First-principles data

formula, symmetry, functional, calculated E_gap [eV]
Hf8O15, P1, HSE06, 2.39